Calculated properties

GGA-PBEsol predicts that the Ca1 La2 Te3(10-10) surface [P-3m1] (15.5 Å film) has a surface energy of 1.01 J/m2.
GGA-PBEsol predicts that Ti2Cr2AlC3 [P63/mmc] has a density of states within about 0.4 eV of the Fermi level of 0.556 states/eV per atom, a spin polarisation near the Fermi level of 18.53 %, a shear modulus (Hill average) of 139.4 GPa, a Young's modulus (Hill average) of 331.7 GPa, an elastic constant C11 of 369.8 GPa and an elastic constant C12 of 64.60 GPa.
r²SCAN predicts that neutral antisite Au on the Ag sublattice in Ag2 Au3 Bi3 [P6_3/mcm] (32-atom cell, from the pure elements) has a formation energy of 0.09 eV.
rev-vdW-DF2 predicts that the C1 Si6 Sn1(010) surface [Cm] (5.5 Å film) (remark: doubtful: the gap is so narrow that the bands may be crossed or inverted) has a computed smallest direct gap of 0.222 eV.
GGA-PBEsol gives Li substituting for Ga in Sr2RhGa [R3m] (1 in 7) a density of states within about 0.4 eV of the Fermi level of 0.704 states/eV per atom.
GGA-PBEsol predicts that Al15 Ge1 In8 P24 [R3] (remark: doubtful) has a largest spin moment on one atom of 0.029 μB.
r²SCAN predicts that a Ti dopant on a Hf site (14-fold site) in Ti2Ni-type Hf2Pt (1 in 16) has a lattice constant a of 12.41 Å, a mean distance from the doped site to its 2 nearest neighbours of 2.593 Å and a change in volume per atom of -0.861 %.
HSE06+D3(BJ) predicts that a neutral S vacancy (site 3 of 3) in Sn4S3Se4Te [Pm] (24-atom cell, from the pure elements) (remark: doubtful: it includes the strain energy of another functional's geometry) has a formation energy of 1.94 eV.
r²SCAN+rVV10 predicts that the Hf1 Mn3 Ta2(110) surface [P4/mmm] (8.6 Å film) has a spin polarisation near the Fermi level of -49.56 % and a largest spin moment on one atom of 3.052 μB.
HSE06 gives the Ba1 Bi1 Br1 Ca1(10-11) surface [R-3m] (4.5 Å film) a computed band gap of 2.04 eV.
GGA-PBEsol predicts that Ba1 Ge2 Pd1 Si1 [I4mm] has a lowest optical phonon at the zone centre (negative if imaginary) of 110.5 cm⁻¹.
r²SCAN predicts that the Au2 Ge2 Mg1 Sr1(11-20) surface [P-3m1] (11.1 Å film) has a work function of 3.90 eV.
PET-OMAD-S (machine-learned potential) gives a neutral Zn interstitial in Zn3GeSb4 [I-42m] (32-atom cell, from the pure elements) a formation energy of -0.23 eV.
LDA gives Zn substituting for Al (next to 1 As and 3 P) in Ga3Al3P5As [P2] (1 in 6) (remark: doubtful: it includes the strain energy of another functional's geometry) a substitution energy of 1.39 eV.
GGA-PBEsol gives a neutral Ta vacancy (14-fold site) in Cu2 Ta3 [I4/mmm] (25-atom cell) a density of states within about 0.4 eV of the Fermi level of 0.596 states/eV per atom.
HSE06 gives the Ag1 In1 Se1 Te1(010) surface [Cc] (13.3 Å film) an electron affinity of 4.24 eV.